DFT results

## SrLaRu2Ge2 (P4mm)
r²SCAN results
ρ (I ∥ a) at 300 K: 87 uOhm cm
electrical resistivity along the c axis at 300 K: 65 uOhm cm

## Sr2Pd3CuGe4 (P-4m2)
r²SCAN results
ρ (I ∥ a) at 300 K: 35 uOhm cm
electrical resistivity along the c axis at 300 K: 33 uOhm cm

## Nb2Cr3Al (R-3m)
r²SCAN results
ρ (I ∥ a) at 300 K: 18 uOhm cm
electrical resistivity along the c axis at 300 K: 22 uOhm cm

## LaIrGe3 (I4mm)
PBEsol+SOC results
ρ (I ∥ a) at 300 K: 30 uOhm cm
electrical resistivity along the c axis at 300 K: 23 uOhm cm